Simulation summary

| Formula | Symmetry | Theory | Incompressibility [GPa] |
|---|---|---|---|
| CsSb2O6 | Fd-3m | r2SCAN+rVV10 | 121 |